In₃Ag₄Au₅ (Cm, #8), neutral point defect Au_Ag (next to 3 Ag, 6 Au and 3 In), vs. pure elements, 36 atoms/cell; r2SCAN+SOC (remark: doubtful: it includes the strain energy of another functional's geometry); formation energy -0.03 eV
RuCaAsF(100) slab (P4/nmm, #129), 6.0 Å slab; DFT-PBEsol; work function 3.85 eV
V4AuSiB2 (Amm2); DFT-r2SCAN; density of states within about 0.4 eV of the Fermi level 0.581 states/eV per atom
Ni₄TiP₂(001) slab (P4₂/mnm, #136), 8.8 Å slab; SOGGA; work function 4.70 eV